Crystal  Symmetry  System  Functional  Remark  Result
HfTiNb4O8N4(31-1)  P2_1, no. 4  -  r²SCAN  -  specific surface energy 1.27 J m-2
Ba2CdTe3  Pnma, no. 62  -  HSE06  -  calculated electronic band gap 2.16 eV
ordered Hg0.5Zn0.5Te  R3m, no. 160  temperature: 300  r²SCAN  -  phonon thermal conductivity κph in the direction where it is highest, from the Boltzmann equation with r2SCAN at room temperature 1.86 W m⁻¹ K⁻¹; isotropic average of the lattice thermal conductivity tensor at room temperature without isotopic disorder (phonon Boltzmann equation, r2SCAN meta-GGA) 1.69 W m⁻¹ K⁻¹; four-phonon (4ph) share of scattering among the phonons responsible for heat transport at room temperature from the Peierls–Boltzmann equation in r2SCAN 28.3 %; r2SCAN BTE mean free path Λ50 at 50% thermal conductivity accumulation at room temperature 16.4 nm; lattice thermal conductivity κa at room temperature from r2SCAN BTE calculations 1.86 W m⁻¹ K⁻¹; BTE-calculated b-direction phonon thermal conductivity κph at room temperature in r2SCAN 1.86 W m⁻¹ K⁻¹
CuCrO2  R-3m, no. 166  temperature: 300  Boltzmann equation in r2SCAN+U  -  mean fractional linewidth ⟨Γ/ω⟩ at room temperature from the r2SCAN+U phonon Boltzmann equation 0.95 %; proportion of κ_lat due to intermode phonon tunnelling at room temperature (Boltzmann transport, r²SCAN+U) 0.23 %
RbHfON  Pbca, no. 61  -  r²SCAN  -  density 6.05 g cm⁻³; decomposition energy ΔEd (compound minus competing phases) 109 meV per atom; cohesive energy Ec 5.72 eV/atom
Lu3BS6  Cmc2_1, no. 36  -  r2SCAN+D3  -  shear modulus μ 38 GPa; elastic modulus (E) 97 GPa
InHf6N4  R-3m  (01-15) surface  GGA-PBEsol  -  specific surface energy 2.03 J m-2
CeHfSbO6  P312  -  r2SCAN, from the elastic constants  -  vL (polycrystal) 5.62 km s⁻¹; polycrystalline transverse sound velocity 2.91 km s⁻¹; Debye temperature θD calculated from elastic constants 396 K
InBi  P6_3/mmc, no. 194  -  r²SCAN  -  total magnetic moment per atom 0.00 μ_B/atom
KTlGa2Te3  C2/m, no. 12  -  r²SCAN  -  clamped-ion permittivity ε∞ computed with the r2SCAN functional 8.06
MoRhSi  Pnma, no. 62  -  r²SCAN  the magnetic order is undecided  total magnetic moment per atom 0.00 μ_B/atom
ordered Sn0.75Ge0.25Se  Pm, no. 6  temperature: 900, bands: hse06, carriers: electrons, doping: 19  AMSET without the carriers' screening of phonons (r2SCAN's bands fitted to HSE06's, with spin-orbit coupling)  -  S (AMSET, ne = 10¹⁹ cm⁻³, T = 900 K) -392 μV K⁻¹; AMSET-calculated power factor (PF) at 900 K, maximised over electron concentration 39.9 μW/(cm K²); maximum n-type power factor along the best axis at 900 K (AMSET) 70.7 μW/(cm K²); AMSET n-type PF_best/PF_worst at 900 K and the optimal doping for the best axis 3.5; peak n-type ZT at 900 K with an assumed lattice thermal conductivity 1.31
ScMgPtIn  F-43m, no. 216  -  HSE06  -  calculated electronic band gap 0.00 eV
KBeAs  P6_3/mmc, no. 194  -  r2SCAN+rVV10  -  density 3.05 g cm⁻³; decomposition energy ΔEd (compound minus competing phases) 15 meV per atom; cohesive energy Ec 3.16 eV/atom
Au2SnS2  P2_1/c, no. 14  -  r²SCAN  -  shear modulus μ 4 GPa; elastic modulus (E) 11 GPa
Pb2HfGeO6  R3m, no. 160  -  r²SCAN  -  atomic volume 12.6 Å^3/atom